Calculated properties

1. ordered BaSe0.25Te0.75 [Pmmm, orthorhombic], neutral Ba-site vacancy (site 1 of 3), 32-atom supercell, elemental reference states: r2SCAN+D3(BJ)-ATM (remark: doubtful: it includes the strain energy of another functional's geometry) formation energy 6.96 eV